Rh (111) on top of orthorhombic perovskite-type LaInO<sub>3</sub> (001) by r2SCAN+rVV10 with HSE06 band edges → n-type Schottky barrier 1.92 eV
TiSi (001) [Pnma]/ZnS (110) [F-43m] stack by r2SCAN+rVV10 with HSE06 band edges (remark: this method failed a lab check: a barrier's change between two metals on one substrate) → n-type Schottky barrier 1.33 eV, p-type Schottky barrier 2.08 eV
HfW<sub>2</sub>/In<sub>2</sub>AsP (110) Schottky junction by r2SCAN with HSE06 band edges (remark: this method failed its lab check) → n-type Schottky barrier 0.07 eV, p-type Schottky barrier 0.68 eV
Ru(0001) on HfSiO4(101) (zircon structure) by r2SCAN+rVV10 with HSE06 band edges → n-type Schottky barrier 3.68 eV
TiC/AlN (10-10) Schottky junction by r2SCAN with HSE06 band edges (remark: this method failed its lab check) → n-type Schottky barrier 2.13 eV, p-type Schottky barrier 3.48 eV
TaNi<sub>2</sub> (110) [I4/mmm]/AlP (110) [F-43m] stack by r2SCAN+rVV10 with HSE06 band edges (remark: this method failed a lab check: a barrier's change between two metals on one substrate) → n-type Schottky barrier 0.69 eV, p-type Schottky barrier 1.57 eV
PtAl<sub>2</sub>/O-terminated diamond (111) Schottky junction by r2SCAN with HSE06 band edges (remark: this method failed its lab check) → n-type Schottky barrier 3.29 eV, p-type Schottky barrier 2.01 eV
Pt (111) on top of rutile-type SnO<sub>2</sub> (110) by r2SCAN+rVV10 with HSE06 band edges → n-type Schottky barrier 0.52 eV
NiSi<sub>2</sub> (111)/monolayer PtSe<sub>2</sub> contact by r2SCAN+rVV10 with HSE06 band edges (remark: this method failed a lab check: a barrier's change between two contacts, against spectra) → n-type Schottky barrier 0.63 eV, p-type Schottky barrier 1.111 eV
Cu (111) on top of lithium niobate-type LiTaO<sub>3</sub> (10−10) by r2SCAN+rVV10 with HSE06 band edges → n-type Schottky barrier 1.45 eV
amorphous Al<sub>0.6</sub>Be<sub>0.4</sub>O<sub>1.11</sub>N<sub>0.12</sub>/4H-SiC insulator-semiconductor interface by r2SCAN with hybrid band edges (remark: a learned potential made the glass; this method failed a lab check: barrier for electrons) → CBO (Al<sub>0.6</sub>Be<sub>0.4</sub>O<sub>1.11</sub>N<sub>0.12</sub> minus 4H-SiC) 1.355 eV
Pm-3n Cr3Si(111) on C2/c CaGa4O7(100) by r2SCAN+rVV10 with HSE06 band edges (remark: this method failed a lab check: a barrier's change between two metals on one substrate) → n-type Schottky barrier 0.74 eV, p-type Schottky barrier 3.75 eV
YGe<sub>3</sub> (010) [Cmcm]/MgAl<sub>2</sub>O<sub>4</sub> (100) [Fd-3m] stack by r2SCAN+rVV10 with HSE06 band edges (remark: this method failed a lab check: a barrier's change between two metals on one substrate) → n-type Schottky barrier 2.23 eV, p-type Schottky barrier 5.04 eV
V3Pd on SiGe(110) by r2SCAN with HSE06 band edges (remark: this method failed its lab check) → n-type Schottky barrier 0.66 eV, p-type Schottky barrier 0.37 eV
TaPt2 on AlGaN2(10-10) by r2SCAN with HSE06 band edges (remark: this method failed its lab check) → n-type Schottky barrier 1.71 eV, p-type Schottky barrier 2.47 eV
YSi (111) [Cmcm]/HgCdTe<sub>2</sub> (100) [P-4m2] [zincblende (110)] stack by r2SCAN+rVV10 with HSE06 band edges (remark: this method failed a lab check: a barrier's change between two metals on one substrate) → n-type Schottky barrier -0.46 eV, p-type Schottky barrier 0.89 eV
Ti<sub>4</sub>O<sub>5</sub> (001) [I4/m]/Ca<sub>4</sub>Bi<sub>2</sub>O (001) [I4/mmm] stack by r2SCAN+rVV10 with HSE06 band edges (remark: this method failed a lab check: a barrier's change between two metals on one substrate) → n-type Schottky barrier 0.74 eV, p-type Schottky barrier 0.18 eV
ScSi on GaN(0001) by r2SCAN with HSE06 band edges (remark: this method failed its lab check) → n-type Schottky barrier 1.09 eV, p-type Schottky barrier 2.06 eV
Li(110) on Pb-ended PbTiO3(100) (tetragonal perovskite structure) by r2SCAN+rVV10 with HSE06 band edges → n-type Schottky barrier 0.46 eV
IrO<sub>2</sub> (101) [P4<sub>2</sub>/mnm]/Li<sub>2</sub>O (111) [Fm-3m] stack by r2SCAN+rVV10 with HSE06 band edges (remark: this method failed a lab check: a barrier's change between two metals on one substrate) → n-type Schottky barrier 4.43 eV, p-type Schottky barrier 2.24 eV
monolayer InSe on Ag(111) by r2SCAN+rVV10 with HSE06 band edges (remark: this method failed a lab check: a barrier's change between two contacts, against spectra) → n-type Schottky barrier 0.152 eV, p-type Schottky barrier 2.26 eV
CuZn (110) on top of Hf-terminated orthorhombic perovskite-type SrHfO<sub>3</sub> (101) by r2SCAN+rVV10 with HSE06 band edges → n-type Schottky barrier 2.73 eV
Si impurity on the Ga site at the Pt(311)/GaN(10-10) interface, 2.02×10¹⁴ atoms/cm² by HSE06 (remark: a lone dopant may differ; an idealized interface; the same calculation in r2SCAN failed its lab check on Si and Ge) → electron barrier height 1.26 eV, p-type SBH 1.93 eV
Au (100)/monolayer α-In<sub>2</sub>Se<sub>3</sub> (tetrahedral In down) contact by r2SCAN+rVV10 with HSE06 band edges (remark: this method failed a lab check: a barrier's change between two contacts, against spectra) → n-type Schottky barrier 0.42 eV, p-type Schottky barrier 1.117 eV
PtSn<sub>2</sub> (110) [Fm-3m]/NdRhO<sub>3</sub> (100) [Pnma] stack by r2SCAN+rVV10 with HSE06 band edges (remark: this method failed a lab check: a barrier's change between two metals on one substrate; 4f levels left out) → n-type Schottky barrier 1.15 eV, p-type Schottky barrier 1.11 eV
Tl/GaN (10-10) Schottky junction by r2SCAN with HSE06 band edges (remark: this method failed its lab check) → n-type Schottky barrier 1.09 eV, p-type Schottky barrier 2.06 eV
CoAl (110) on top of orthorhombic perovskite-type LaScO<sub>3</sub> (001) by r2SCAN+rVV10 with HSE06 band edges → n-type Schottky barrier 2.42 eV
RhGa on Si(111) by r2SCAN with HSE06 band edges (remark: this method failed its lab check) → n-type Schottky barrier 0.76 eV, p-type Schottky barrier 0.36 eV
Be (0001) on top of fluorite-type CaF<sub>2</sub> (110) by r2SCAN+rVV10 with HSE06 band edges → n-type Schottky barrier 4.33 eV
PdSi/GaP (001) Schottky junction by r2SCAN with HSE06 band edges (remark: this method failed a lab check: a barrier's change between two contacts on one III–V crystal; this method failed a lab check: a barrier's change between two nitrides or other such compounds on Si or Ge) → n-type Schottky barrier 1.38 eV, p-type Schottky barrier 0.86 eV
Lu<sub>3</sub>Si<sub>5</sub>/Si (001) Schottky junction, with Se segregation by r2SCAN with HSE06 band edges (remark: this method failed its lab check) → n-type Schottky barrier 0.00 eV, p-type Schottky barrier 1.12 eV
Pd<sub>5</sub>B<sub>2</sub>/CdTe (001) Schottky junction by r2SCAN with HSE06 band edges (remark: this method failed its lab check) → n-type Schottky barrier 0.51 eV, p-type Schottky barrier 0.73 eV